Computed values

| crystal | case | method | remark | Be 1s core-level binding energy shift relative to substitutional Be on the Ga site in charge state -1 [eV] |
|---|---|---|---|---|
| zincblende gallium monoarsenide | Be$_\text{Ga}$–H$_\text{i}$, charge 0, atom: Be with 3 As at 2.22 to 2.23 Å, part of the defect | r²SCAN ΔSCF | such values missed their lab check, which had only other elements; one k-point can split like atoms by about 0.3 eV | 0.66 |